polar orthorhombic (Pca21) Hf0.5Zr0.5O2 with In on 18.8% of the cation sites and compensating vacancies on 4.69% of the O sites (zero pressure, one Hf13Zr13In6O61 SQS) was studied in LDA (remark: not checked against measurements; the polar phase is strongly distorted; a more distorted form of the stress-free polar phase is lower), where its mean high-frequency relative permittivity equals 5.22.
Within r²SCAN+rVV10//rev-vdW-DF2, Hf(NH)I4 on the Hf/N-terminated (100) surface of HfN (remark: the same calculation in rev-vdW-DF2 missed its lab check; the program warned about an electronic state) is found to have a formation energy relative to Hf(s), HI(g), NH3(g) and H2(g) of -11.93 eV.
Within RPBE on r²SCAN geometries, Cd_Cu at the (111) intrinsic stacking fault in copper in Fm-3m, no. 225 (remark: not checked against measurements) is found to have a ΔE_seg (site adjacent to the fault plane, nearest position, negative = segregation favored) of -0.032 eV.
Within rev-vdW-DF2, the band of the antisymmetric deformation of CH3 bonded to Si (6 modes per cell) at the reacting site after the step O-H* + SiMe3(NMe2) → O-SiMe3* + HNMe2 on amorphous SiO2 after drying (1.4 free OH/nm², with strained, exposed Si) (1.5 nm² supercell) (remark: such values missed their lab check in r2SCAN+rVV10; one small patch, and a learned potential made the glass; the product may have lower forms) is found to have an intensity-weighted mean harmonic frequency of 1408 cm^-1.
HfCl4 adsorbed on a full inhibitor layer of 1,3-dimethylimidazol-2-ylidene (bound by IMe → C5H7N2* + ½ H2; 3.8 per nm²), less one molecule per cell, on bare Ru(0001) (1.57 nm² cell) was studied in transition-state theory on rev-vdW-DF2//r²SCAN+rVV10 (remark: not checked against measurements; with estimated vibrations), where its Arrhenius activation energy Ea,des for desorption of the intact molecule, T = 250 °C equals 0.93 eV, its log10 of the first-order rate constant for molecular desorption in s⁻¹ at 150 °C equals 6.5, its log10 of the first-order rate constant for molecular desorption in s⁻¹ at 250 °C equals 8.6 and its log10 of the first-order rate constant for molecular desorption in s⁻¹ at 350 °C equals 10.0.
bixbyite-type In2O3(111) with 10.1 HCl per nm² adsorbed on the clean surface (surface unit cell of 1.78 nm²) was studied in r²SCAN+rVV10 (remark: a rebuilt layer, which a real surface needn't reach), where its E_VBM − E_vac for the upper half of the slab equals -7.84 eV and its vacuum-referenced CBM projected on the upper half of the slab equals -5.61 eV.
the removal of PH3 from gaseous Mo(CO)4(PH3) to leave Mo(CO)4 was studied in r²SCAN-D4//ωB97X-D3(BJ) (remark: not checked against measurements), where its bond dissociation energy D_0 equals 1.33 eV.
Within PBEsol + Boltzmann transport with a constant mean free path, CrB-type scandium monosilicide (crystal structure from r2SCAN, cell edges c, a, b in order of increasing length) (remark: the same calculation in r2SCAN missed its lab check; so anisotropic that a polycrystal's value can lie far from the mean) is found to have an apparent carrier concentration from the magnitude of the mean Hall coefficient at 295 K of 4.99 ×10²² cm⁻³ and a 295 K Hall mobility per nm of MFP of 0.850 cm2/V·s.